Calculated properties

## PtPd2NiGe4 [Pm]
PET-OMat-S (machine-learned potential) results
K$_0$: 125 GPa

## Pt$_5$Ti$_2$Al$_7$ [Cmmm]
EAM (force field) results
remark: doubtful: it relaxed to a cell whose proportions differ from the given one's by over 8%
K$_0$: 152 GPa

## Co2PdPt4 [I4mm]
MACE-MPA-0 (machine-learned potential) results
K$_0$: 235 GPa

## In$_4$Ga$_2$P$_3$As$_3$ [P-4m2]
SG4 results
K$_0$: 67 GPa

## Mn$_4$NiCu$_5$ [P3m1]
MACE-MPA-0 (machine-learned potential) results
remark: not the ground state
K$_0$: 88 GPa

## ScWB$_2$ [Amm2]
PET-OMat-S (machine-learned potential) results
K$_0$: 200 GPa

## Sn$_2$GeSSe$_5$ [P3m1]
r2SCAN+rVV10 results
K$_0$: 34 GPa

## KGaPbS$_4$ [I-4]
PBEsol results
K$_0$: 16 GPa